Computed values

alpha-Al2O3 in R-3c, magnesium–magnesium complex (Mg_Al–Mg_Al), charge +1, spin 3/2, about C1 symmetry, nucleus: O with 2 Al at 1.83 to 1.97 Å and 2 Mg at 1.99 to 2.28 Å, with the most spin, mean of 2 alike by PBEsol on HSE06 geometries (remark: the ground state is unsure) => isotropic ¹⁷O hyperfine constant A_iso -6.69 MHz, ¹⁷O dipolar hyperfine coupling T (A∥ = a_iso + 2T) -24.5 MHz, ¹⁷O quadrupolar coupling constant CQ -7.69 MHz, spin density integrated over the atom's Voronoi cell 0.501 electrons